* PtRh₂ in Pnma, No. 62: DFT (LDA) (remark: doubtful: it includes the strain energy of another functional's geometry) formation energy 0.00 eV/atom
* ZrHfCSi in P4/mmm, No. 123: MS-B86bl (remark: doubtful: it includes the strain energy of another functional's geometry) formation energy -0.38 eV/atom
* NdSBr in P2₁/c, No. 14: TM (remark: doubtful: it includes the strain energy of another functional's geometry) formation energy -2.26 eV/atom
* CaRhAsF in P4/nmm: DFT-HSE06 (remark: doubtful: it includes the strain energy of another functional's geometry) formation energy -2.10 eV/atom
* Cd₃MgSSe₃ in Pm, No. 6: DFT (LDA) (remark: doubtful: it includes the strain energy of another functional's geometry) formation energy -0.72 eV/atom
* BaNiGe2 in R-3m: r2SCAN+rVV10 formation energy -0.53 eV/atom
* Al₂Ga₂P₃Sb in P3m1, No. 156: DFT (LDA) (remark: doubtful: it includes the strain energy of another functional's geometry) formation energy -0.38 eV/atom
* Ga₂In₃As₃PSb in Cm, No. 8: DFT-r2SCAN formation energy -0.31 eV/atom
* Ge₃Se₅O in P1, No. 1: OFR2 formation energy -0.37 eV/atom
* RhCoAs₂S₂ in P2₁, No. 4: DFT-HSE06 formation energy -0.67 eV/atom
* SnCo₂Zr₂ in P4/mbm, No. 127: PET-OMat-S (machine-learned potential) formation energy -0.43 eV/atom
* cadmium silicon phosphide in I4̄2d, No. 122: r2SCAN+D3(BJ) formation energy -0.28 eV/atom; vs experimental value: formation enthalpy -108.8 kJ/mol, or -0.2819 eV/atom
* SnZn₃Si₂O₉ in C2, No. 5: DFT-r2SCAN formation energy -2.11 eV/atom
* TiGeN2O in Cc: TM (remark: doubtful: it includes the strain energy of another functional's geometry) formation energy -1.15 eV/atom
* CrB-type yttrium monosilicide: DFT-r2SCAN formation energy -0.92 eV/atom; vs experimental value: formation enthalpy -135 kJ/mol, or -0.698 eV/atom (298 K)
* CuLuO₃ in Pnma, No. 62: DFT-r2SCAN formation energy -2.25 eV/atom
* Pd₄SrBa₃Te₄ in C2, No. 5: DFT-r2SCAN formation energy -1.33 eV/atom
* Pt3Ir2Al in Cmmm: DFT-PBEsol formation energy -0.26 eV/atom
* Ga₃AuPd₄Sr₂ in P4̄m2, No. 115: rMS-RPBEl (remark: doubtful: it includes the strain energy of another functional's geometry) formation energy -0.67 eV/atom
* RuCoTa in Imma, No. 74: OFR2 (remark: doubtful: it includes the strain energy of another functional's geometry) formation energy -0.13 eV/atom
* CoCu7Al2 in Pm: DFT-PBEsol formation energy 0.00 eV/atom
* CdZnAg₂Sc₄ in C2/m, No. 12: DFT-PBEsol formation energy -0.32 eV/atom
* VNbGa₄P₂O₁₆ in I4̄, No. 82: DFT-r2SCAN formation energy -2.35 eV/atom
* Ni₃RhSe₈ in P3̄m1, No. 164, ultrathin sheet, 1-layer-thick film: r2SCAN-L (remark: doubtful: it includes the strain energy of another functional's geometry) formation energy -0.29 eV/atom